Simulation summary

Within r²SCAN, Li5CuO3 (Immm) is found to have a total magnetic moment per atom of 0.00 Bohr magnetons per atom.

PrOs<sub>4</sub>Si<sub>2</sub> (Cmmm) was studied in PBE, where its ρ equals 13.82 g/cm^3, its energy above the convex hull of competing phases equals 18 meV/atom and its total density of states (TDOS) at E<sub>F</sub> equals 0.55 per eV per atom.

Within r²SCAN, CsYZn<sub>2</sub>Po<sub>4</sub> (P-3m1) is found to have a ρ of 6.63 g/cm^3, an energy above the convex hull of competing phases of 82 meV/atom and a cohesive energy of the solid of 2.86 eV atom⁻¹.

CaPd<sub>3</sub>Cu<sub>2</sub>As<sub>3</sub> (Cmcm) was studied in r2SCAN+rVV10, where its total magnetic moment per atom equals 0.00 Bohr magnetons per atom.

Within r²SCAN, Zr<sub>2</sub>CuP (P2<sub>1</sub>/m) is found to have an E<sub>f</sub> of -0.94 eV atom⁻¹.

Fe<sub>2</sub>Ir<sub>2</sub>Al (I4/mmm) was studied in r²SCAN, where its E<sub>f</sub> equals -0.52 eV atom⁻¹.

CdAu2Se2 (C222) was studied in r2SCAN+rVV10, where its ρ equals 8.22 g/cm^3, its energy above the convex hull of competing phases equals 136 meV/atom and its cohesive energy of the solid equals 3.06 eV atom⁻¹.

CuMn<sub>2</sub>O<sub>4</sub> (Imma) was studied in r2SCAN+U, where its largest atomic magnetic moment equals 3.49 μB and its absolute DOS spin polarization at E<sub>F</sub> equals 100 %.